When the vapor-phase oxidative addition (OA) step RhCl3 + HF → RhHCl3F is calculated with ωB97M-V//ωB97X-D3(BJ) (remark: this method missed its lab check on activation energies; a ground state's spin is unsure; part of the path wasn't followed, so the barrier may be higher), the enthalpy barrier at 298 K with respect to the free reactants on the triplet potential energy surface is 186.1 kJ mol⁻¹.
We ran CCSD(T)//ωB97X-D3(BJ) on the gas-phase protolysis TiHCpCl2 + H2 → TiH2CpCl + HCl (remark: the same calculation in ωB97M-V missed its lab check on activation energies; the saddle lies below the separated products; its basis overbinds saddles with such heavy atoms, so the barrier is probably too low) and found that its H(TS) − H(separated reactants) at 298 K on the singlet (S = 0) surface is 171.4 kJ mol⁻¹.
When the gas-phase reaction Mo(N(CH3)2)4 + Si(NH2)4 → Mo(NHSi(NH2)3)(N(CH3)2)3 + HN(CH3)2 (second reactant: a molecular model of an amino group; surface modeled: silicon nitride) is calculated with ωB97M-V//ωB97X-D3(BJ) (remark: not checked against measurements; another of the model's groups binds in the highest saddle, which may lie too low), the H(TS) − H(separated reactants) at 298 K on the singlet (S = 0) surface is 22.7 kJ mol⁻¹.
When the gas-phase proton-transfer reaction Si(CH3)(OH)3 + H2O → Si(OH)4 + CH4 is calculated with CCSD(T)//ωB97X-D3(BJ) (remark: the same calculation in ωB97M-V missed its lab check on activation energies), the H(TS) − H(separated reactants) at 298 K on the singlet (S = 0) surface is 162.5 kJ mol⁻¹.